Calculated properties

Calculations on Zr4Fe7Ge6 (Im-3m) with r²SCAN yield a ΔEf of -0.4 eV/atom.
Calculations on NaAgIrF6 (P-31c) with r²SCAN yield a ΔEf of -1.9 eV/atom.